Simulation summary

| Compound | Space group | Case | Theory | Remark | Result |
|---|---|---|---|---|---|
| Ca₂Pb₂MgSnTe₆ | No. 12 | - | r²SCAN+rVV10 | - | net magnetic moment μ 0.00 μB/atom |
| wurtzite-derived Zn₂PN₃ (010) | - | - | DFT (r2SCAN) | - | γ_surf 1.59 J/m² |
| NbMoC | P3m1 | (01-13) surface | DFT (r2SCAN) | - | γ_surf 2.82 J/m² |
| Ba₂Y₂Sc₆Zn₂In₂O₃ | No. 139 | - | DFT (r2SCAN) | the magnetic order is undecided | largest atomic magnetic moment 0.13 μB; saturation magnetization 0.06 T; absolute spin polarisation at the Fermi level 57 % |